| compound | space group | system | functional | remark | (+2/-2) charge transition level above the VBM at +1.5% hydrostatic volume change [eV] | Fermi level above E_V at which the stable charge state changes between +2 and -2, with +2% biaxial strain in the (001) plane [eV] |
|---|---|---|---|---|---|---|
| CuAu-I ordered In₀.₅Ga₀.₅As | P4̄m2 | nearest-neighbor C_As–C_As pair, ordered alloy, ground-state structure in each charge state | HSE06 | the pair may not be bound; a charge isn't stable at this strain; not checked against measurements | 0.556 | 0.626 |